DFT-HSE06 run on missing oxygen atom near the interface of o-HfO2(100) on a-Al2O3, at a depth of 4.6 Å inside the orthorhombic HfO2, measured from interface 2, with 3 Hf nearest neighbours (remark: one site in one model; a metastable level; this method missed its lab check) finished: Fermi energy, from the orthorhombic HfO2 VBM, at which charge states 0 and -1 are equally stable = 5.47 eV, depth of the (0/-1) trap level below the conduction band edge of orthorhombic HfO2 = 0.56 eV, defect level (0/-1) above E_V of a-Al2O3 = 4.92 eV, energy from the 0/-1 transition level up to the amorphous Al2O3 CBM = 0.52 eV, Fermi energy, from the orthorhombic HfO2 VBM, at which charge states -1 and -2 are equally stable = 5.14 eV, depth of the (-1/-2) trap level below the conduction band edge of orthorhombic HfO2 = 0.89 eV
DFT-HSE06 run on missing oxygen atom near the interface of o-HfO2(100) on a-SiO2, at a depth of 3.0 Å inside the orthorhombic HfO2, measured from interface 2, with 4 Hf nearest neighbours (remark: one site in one model; this method missed its lab check) finished: Fermi energy, from the orthorhombic HfO2 VBM, at which charge states 0 and -2 are equally stable = 5.22 eV, depth of the (0/-2) trap level below the conduction band edge of orthorhombic HfO2 = 0.81 eV, defect level (0/-2) above E_V of a-SiO2 = 5.63 eV, energy from the 0/-2 transition level up to the amorphous SiO2 CBM = 1.84 eV